Compound & Symmetry & Functional & Remark & Calculated energy gap [eV] \\
\hline
Sc3NSe & Cmcm, no. 63 & HSE06 hybrid DFT & - & 0.00 \\
Lu5Rh3 & P63/mcm & r2SCAN meta-GGA & - & 0.00 \\
BaMgCdF6 & Imma, no. 74 & HSE06 hybrid DFT & - & 6.65 \\
YZrCu4 & P4/mmm, no. 123 & r2SCAN meta-GGA & - & 0.00 \\
BaSr2Mn2Si4O14 & C2 & HSE06 hybrid DFT & - & 3.56 \\
BaAgPuS3 & Cmcm, no. 63 & HSE06 hybrid DFT & - & 1.63 \\
Ho2Te5 & Cmcm, no. 63 & HSE06 hybrid DFT & 4f levels left out & 0.00 \\
Sc2FePd9 & P4/mmm & r2SCAN meta-GGA & - & 0.00 \\
Y3In3TiS8 & R-3m, no. 166 & HSE06 hybrid DFT & - & 0.30 \\
C26H39Cl2N2O4Sc & C2, no. 5 & HSE06 hybrid DFT & - & 4.26 \\
Rb2YAcS4 & P2/m, no. 10 & HSE06 hybrid DFT & - & 3.40 \\
Cs2Au3H6 & C2/m, no. 12 & r2SCAN meta-GGA & - & 0.00 \\